crystal  space group  case  theory  computed smallest direct gap [eV]
RbNaMgO2  C2/c  +3% (001) biaxial strain  PBEsol+D3(BJ)  2.688